Simulation summary

| crystal | system | theory | remark | passivation reaction energy (negative if exothermic) exchanging atoms with trigonal Se (Fermi level at mid-gap of amorphous InGaZnO4) [eV] | passivation reaction energy (negative if exothermic) from H2Se, releasing H2 (Fermi level at mid-gap of amorphous InGaZnO4) [eV] |
|---|---|---|---|---|---|
| oxygen vacancy with incorporated selenium near the interface between amorphous SiO2 and the amorphous InGaZnO4 beneath it | z = 1.3 Å into amorphous InGaZnO4, with z = 0 at interface 1 | HSE06 | one site in one model; a lower structure may be missing; the passivant doesn't stay bonded at the defect; includes a wider rearrangement of the stack; an unsure charge correction; not checked against measurements | -0.64 | -0.65 |